First-principles data

RPBE at r2SCAN's lattice gives the F-vacancy pair (F_N–V_Ga) in GaN (Cs geometry, charge q = -1) a mean distance from F to 3 Ga neighbours (for the defect's F, 72-site cell, one k-point) of 2.095 Å.